r2SCAN+rVV10 gives a free-standing (001) film of 4 cation layers cut from polar orthorhombic (Pca21) Hf0.5Zr0.5O2 (polar axis c, Hf and Zr in alternate planes, with 2 H2O taken up on each face per 26 Å² cell) (remark: this method missed its lab check; includes the effect of the field from its faces' net charge; it may have no barrier to the lower form; rough, as the bare film leaves this phase; only metastable) a ΔE per adsorbed H2O with respect to the clean film (negative when adsorption is favored) of -1.451 eV.

one-shot HSE06 on r2SCAN+rVV10 orbitals and geometries predicts that an isolated slab with 4 metal-atom layers built from bulk non-polar Pbcn ZrO2 in the (110) orientation (indexed on a 5.0 × 5.6 × 5.2 Å cell, with 3 H2O taken up on each face per 39 Å² cell) (remark: the same calculation in r2SCAN+rVV10 missed its lab check; the Pbcn crystal isn't quite a minimum; the bare film is only metastable; it may have no barrier to the lower form; only metastable) has a ΔE per adsorbed H2O with respect to the clean film (negative when adsorption is favored) of -1.327 eV.